DFT results

Formula; Symmetry; Case; Method; Remark; Specific surface energy [J m-2]
Mg3ZnO4; Imm2, No. 44; (100) facet, 7.0 Å film; r2SCAN meta-GGA; -; 1.31
Sc3Rh2Al; P4/mmm, No. 123; (101) facet, 12.3 Å film; r2SCAN meta-GGA; -; 1.93
Sc4NiCu3; P4/mmm, No. 123; (110) facet, 6.7 Å film; HSE06 hybrid DFT; doubtful: it includes the strain energy of another functional's geometry; 1.38
LaAu2Ag2; I4/mmm, No. 139; (100) facet, 4.0 Å film; r2SCAN+SOC; doubtful: it includes the strain energy of another functional's geometry; 1.10
Ba4AsP; P4/mmm, No. 123; (101) facet, 17.6 Å film; WC; doubtful: it includes the strain energy of another functional's geometry; 0.38
LaCo2P2; P4/nmm, No. 129; (100) facet, 4.0 Å film; r2SCAN+rVV10; doubtful: it includes the strain energy of another functional's geometry; 1.44
VMoAs4; Cm, No. 8; (010) facet, 4.9 Å film; HSE06 hybrid DFT; doubtful: it includes the strain energy of another functional's geometry; 1.60
CaCu4Zn4; I4/m, No. 87; (101) facet, 15.1 Å film; GGA-PBEsol; -; 1.30
HfRuSi; Pnma, No. 62; (010) facet, 4.0 Å film; GGA-PBEsol; -; 2.63
Cs2TiClBr5; I4mm; (100) surface, 3.7 Å film; DFT-LDA; doubtful: it includes the strain energy of another functional's geometry; 0.17
CsAlSe2; C2/c, No. 15; (001) facet, 22.2 Å film; GGA-PBEsol; -; 0.47
Sr3Al2Si2; Immm, No. 71; (010) facet, 9.5 Å film; HSE06 hybrid DFT; doubtful: it includes the strain energy of another functional's geometry; 0.85
ZnInAsSe; R3m; (11-20) surface, 16.7 Å film; GGA-PBEsol; -; 0.43
ScHf4N4; I4/m, No. 87; (001) facet, 9.0 Å film; BLYP; doubtful: it includes the strain energy of another functional's geometry; 1.21
Ba2Se3; Cmc2_1, No. 36; (010) facet, 4.4 Å film; HSE06 hybrid DFT; doubtful: it includes the strain energy of another functional's geometry; 0.18
Ba2Ag3In6; P-62m; (10-10) surface, 22.3 Å film; HSE06 hybrid DFT; doubtful: it includes the strain energy of another functional's geometry; 0.60
Ti2Nb2CN3; C2/m, No. 12; (010) facet, 6.1 Å film; GGA-PBEsol; -; 2.94
V3Cr4; R3m, No. 160; (11-20) facet, 10.1 Å film; HISS; doubtful: it includes the strain energy of another functional's geometry; 3.52
AgHg2InS4; Cm, No. 8; (010) facet, 10.3 Å film; HSE06 hybrid DFT; doubtful: it includes the strain energy of another functional's geometry; 0.23
wurtsalt ZnZrN2; P3m1, No. 156; (11-20) facet, 4.9 Å film; DFT-LDA; doubtful: it includes the strain energy of another functional's geometry; 1.82
Ag3AsS4; I-42m, No. 121; (100) facet, 5.6 Å film; r2SCAN meta-GGA; -; 0.36
TiNb10; C2/m; (001) surface, 12.3 Å film; r2SCAN+D3(BJ)-ATM; -; 2.81
LaSO; Cmce, No. 64; (110) facet, 8.0 Å film; CHGNet 0.3.0 (machine-learned potential); -; 0.53
Ni2HfSi; Pmma; (001) surface, 6.0 Å film; r2SCAN meta-GGA; -; 2.64
YSc2N3; Cmcm; (100) surface, 11.4 Å film; PET-MAD-S 1.6 (machine-learned potential); -; 1.64
Pt4Au; I4/m, No. 87; (110) facet, 13.3 Å film; HSE06 hybrid DFT; doubtful: it includes the strain energy of another functional's geometry; 2.04
L12 Pt3Sn; Pm-3m, No. 221; (111) facet, 4.6 Å film; PET-OMat-S (machine-learned potential); -; 1.15
Sc4Cu2ZnAl; R-3m, No. 166; (11-20) facet, 11.6 Å film; GGA-PBEsol; -; 1.42
CoPS; P2_1/c, No. 14; (100) facet, 10.7 Å film; r2SCAN+rVV10; -; 1.03
K2NaNbSe4; I-42m, No. 121; (100) facet, 12.0 Å film; HSE06 hybrid DFT; -; 0.17
La2Pt3PdSn2; P3m1, No. 156; (11-20) facet, 9.2 Å film; AM05; doubtful: it includes the strain energy of another functional's geometry; 1.22
BaLaAgS3; P21/m; (010) surface, 6.4 Å film; HSE06 hybrid DFT; -; 0.75